r²SCAN run on Be4SeO7 (F-43m), temperature: 300 finished: lattice thermal conductivity along c at 300 K by the Boltzmann equation in r2SCAN = 50.37 W/(m K)
r²SCAN run on Ta5TmB12 (P6/mmm) finished: volume = 9.4 Å³/atom
r²SCAN run on NaB3C (Pnma) finished: density = 2.60 g/cm³, energy above competing phases = 107 meV/atom, cohesive energy = 5.51 eV/atom
Boltzmann equation in PET-MAD, on a structure that the potential relaxed and DFT didn't run on LuOs3IrP12 (R-3), temperature: 300 finished: share of the lattice thermal conductivity that is tunnelling between modes at 300 K by the Boltzmann equation in a learned potential = 9.66 %, share of the heat-carrying phonons' scattering that is by four-phonon collisions at 300 K by the Boltzmann equation in a learned potential = 5.7 %, free path beyond which half of the heat is carried at 300 K by the Boltzmann equation in a learned potential = 10.0 nm, lattice thermal conductivity along a at 300 K by the Boltzmann equation in a learned potential = 2.87 W/(m K), lattice thermal conductivity along b at 300 K by the Boltzmann equation in a learned potential = 2.87 W/(m K), lattice thermal conductivity along c at 300 K by the Boltzmann equation in a learned potential = 3.29 W/(m K)
r²SCAN run on LuBeCrO4 (Pnma) finished: density = 6.81 g/cm³, energy above competing phases = 202 meV/atom, cohesive energy = 6.20 eV/atom
r²SCAN run on HfTa9Nb2C6 (P31m) finished: density = 13.58 g/cm³, energy above competing phases = 15 meV/atom, cohesive energy = 8.26 eV/atom, states at Fermi level = 0.18 per eV per atom
r²SCAN+rVV10 run on BeNH (beryllium imide) (P-3m1) finished: formation energy = -0.81 eV/atom
r²SCAN run on LiAsO3 (lithium metaarsenate) (R3c) finished: formation energy = -1.57 eV/atom
r²SCAN run on gamma-molybdenum monocarbide (P-6m2) finished: volume = 10.3 Å³/atom
r²SCAN's bands fitted to HSE06's (with spin-orbit coupling) run on orthorhombic tin(II) selenide (Pnma), temperature: 600, bands: hse06, carriers: electrons, doping: 19 finished: band gap of the bands used, in HSE06 with spin-orbit coupling = 0.36 eV
r²SCAN run on Pd5BaSb4(310) slab (I-4) finished: surface energy = 0.54 J/m2
r²SCAN+rVV10 run on BiNa4Cs5 (P4/m), wavelength: 555, thickness: 200 finished: least plasma energy over polarisations = 0.97 eV, ratio of the second-greatest to the greatest of the three principal plasma energies = 0.55, width of the clear window above the lowest plasmon = 0.00 eV, reflectance at 555 nm = 31 %, plasmonic quality −ε1/ε2 at 555 nm = 0.00, lightness L* = 63
r²SCAN run on Ga2KF6 (Fm-3m) finished: formation energy = -2.67 eV/atom
r²SCAN run on RbB2PO6 (I-42d), temperature: 300 finished: lattice thermal conductivity in its best direction at 300 K by the Boltzmann equation in r2SCAN = 2.29 W/(m K), mean lattice thermal conductivity with one isotope of each element at 300 K by the Boltzmann equation in r2SCAN = 2.26 W/(m K), share of the heat-carrying phonons' scattering that is by four-phonon collisions at 300 K by the Boltzmann equation in r2SCAN = 23.0 %, free path beyond which half of the heat is carried at 300 K by the Boltzmann equation in r2SCAN = 25.1 nm, lattice thermal conductivity along a at 300 K by the Boltzmann equation in r2SCAN = 2.29 W/(m K), lattice thermal conductivity along b at 300 K by the Boltzmann equation in r2SCAN = 2.29 W/(m K)
strained cells' stresses (r²SCAN+rVV10) run on W2HgSe4 (P-3m1), temperature: 600, bands: hse06, carriers: electrons, doping: 19 finished: longitudinal modulus, as AMSET was given it = 81 GPa
r²SCAN+rVV10 run on Pb4SrTe5 (Immm) finished: density = 7.41 g/cm³, energy above competing phases = 10 meV/atom, cohesive energy = 3.48 eV/atom
r²SCAN+U run on WYO4 (Cmmm) finished: volume = 13.1 Å³/atom
r²SCAN run on AgP2 (silver diphosphide) (P2_1/c) finished: formation energy = -0.05 eV/atom [measured: formation enthalpy -44.3 kJ/mol]
r²SCAN run on FeReB (Pnma) finished: largest atomic moment = 2.35 μB, magnetisation = 0.00 T, size of the spin polarisation at Fermi level = 0.00 %, lead of parallel spins over the best other order = -12 meV per magnetic atom
r²SCAN+rVV10 run on AlSiSe (R-3m) finished: shear modulus = 23 GPa, Young's modulus = 58 GPa
r²SCAN run on orthorhombic ZnGeN2 (Pna21), (320) surface (remark: may be polar) finished: surface energy = 1.99 J/m2
r²SCAN run on PtTa4P(221) slab (P4/mcc) finished: surface energy = 2.56 J/m2
HSE run on Al6Ni5O14 (C2/m), temperature: 300 finished: share of the heat-carrying phonons' scattering that is by four-phonon collisions at 300 K by the Boltzmann equation in HSE06 = 4.0 %, free path beyond which half of the heat is carried at 300 K by the Boltzmann equation in HSE06 = 58.7 nm
r²SCAN run on MnFeNi6 (I4/mmm) finished: volume = 11.0 Å³/atom
HSE06+D3 run on Mo2CCl2 (P-3m1) finished: volume = 15.8 Å³/atom
Boltzmann equation in PET-OMat, on a structure that the potential relaxed and DFT didn't run on Ag2BiNi2V2AsO12 (I41/acd), temperature: 300 finished: share of the lattice thermal conductivity that is tunnelling between modes at 300 K by the Boltzmann equation in a learned potential = 59.00 %, share of the heat-carrying phonons' scattering that is by four-phonon collisions at 300 K by the Boltzmann equation in a learned potential = 13.0 %, free path beyond which half of the heat is carried at 300 K by the Boltzmann equation in a learned potential = 6.5 nm, lattice thermal conductivity along a at 300 K by the Boltzmann equation in a learned potential = 1.05 W/(m K), lattice thermal conductivity along b at 300 K by the Boltzmann equation in a learned potential = 1.05 W/(m K), lattice thermal conductivity along c at 300 K by the Boltzmann equation in a learned potential = 0.93 W/(m K)
r²SCAN run on ZnFe3 (Fm-3m) finished: volume = 12.1 Å³/atom
r²SCAN run on Rh5Ga3O12 (C2/c) finished: formation energy = -1.25 eV/atom
the bands' velocities (r²SCAN, with PBEsol's spin-orbit correction) run on MoSi2-type Hf2Cu (I4/mmm), spin-orbit: if heavy finished: plasma energy in r2SCAN, with any correction for spin-orbit coupling = 3.27 eV
r²SCAN run on Ag2Cr3Hf4Si3O24 (P1) finished: static dielectric constant = 10.2
r²SCAN run on Ag3YOBr4 (P4/nmm) finished: volume = 23.1 Å³/atom
r²SCAN run on Ga4InZn3Cd2As5S5 (Pm) finished: shear modulus = 34 GPa, Young's modulus = 87 GPa